Simulation summary

formula  space group  system  method  result  experiment
Ba₂PtAuAs₂  P6̄m2  -  DFT (PBE)  lattice parameter along the a axis 4.460 Å; unit-cell parameter c 9.516 Å; density ρ 8.273 g cm⁻³; average nearest-neighbor distance ⟨dNN⟩ 2.864 Å; shortest Pt–neighbor distance in the first coordination shell 2.575 Å; first-shell Pt bond distance (max.) 2.575 Å  -
wurtzite ZnTe  P6₃mc  biaxially strained by +3% in the (0001) plane  DFT (PBEsol)  lattice parameter along the a axis 4.409 Å; unit-cell parameter c 6.935 Å; density ρ 5.489 g cm⁻³; average nearest-neighbor distance ⟨dNN⟩ 2.642 Å; shortest Te–neighbor distance in the first coordination shell 2.642 Å; first-shell Te bond distance (max.) 2.676 Å  unstrained ZnTe (F-43m): density 5.64 g/cm³ (300 K); unstrained ZnTe (wurtzite, P63mc): a = 4.31, c = 7.09 Å (298 K)
GeSi₄C₄Sn  P3m1  -  DFT (PBE)  lattice parameter along the a axis 3.305 Å; unit-cell parameter c 14.20 Å; density ρ 4.348 g cm⁻³; average nearest-neighbor distance ⟨dNN⟩ 1.965 Å; shortest Ge–neighbor distance in the first coordination shell 2.310 Å; first-shell Ge bond distance (max.) 2.420 Å  -
Fe2CoCu  P2/m  +3.6% biaxial strain in the (001) plane  DFT (PBE)  lattice parameter along the a axis 4.578 Å; b lattice parameter 2.615 Å; unit-cell parameter c 4.353 Å; density ρ 7.985 g cm⁻³; average nearest-neighbor distance ⟨dNN⟩ 2.535 Å; shortest Fe–neighbor distance in the first coordination shell 2.535 Å  -
rutile TiO₂  P4₂/mnm  pressurized to 2.5 GPa  DFT (PBE)  lattice parameter along the a axis 4.624 Å; unit-cell parameter c 2.961 Å; density ρ 4.189 g cm⁻³; average nearest-neighbor distance ⟨dNN⟩ 1.956 Å; shortest O–neighbor distance in the first coordination shell 1.956 Å; first-shell O bond distance (max.) 1.991 Å  TiO2 (rutile, P42/mnm) at ambient pressure: a = 4.594, c = 2.962 Å, density 4.26 g/cm³ (white pigment)
BeIBr  Ima2  -1.2% biaxial strain in the (001) plane  r2SCAN+D3(BJ)  lattice parameter along the a axis 5.689 Å; b lattice parameter 5.878 Å; unit-cell parameter c 10.99 Å; density ρ 3.900 g cm⁻³; average nearest-neighbor distance ⟨dNN⟩ 2.263 Å; shortest I–neighbor distance in the first coordination shell 2.412 Å  -
GeSi₂N₄  Pm  biaxially strained by -0.75% in the (010) plane  DFT (PBE)  lattice parameter along the a axis 7.727 Å; b lattice parameter 2.994 Å; unit-cell parameter c 7.756 Å; density ρ 3.937 g cm⁻³; average nearest-neighbor distance ⟨dNN⟩ 1.750 Å; shortest Ge–neighbor distance in the first coordination shell 1.816 Å  -
TaNbO₅  I4mm  -  DFT (PBE)  lattice parameter along the a axis 5.274 Å; unit-cell parameter c 9.626 Å; density ρ 4.389 g cm⁻³; average nearest-neighbor distance ⟨dNN⟩ 1.912 Å  -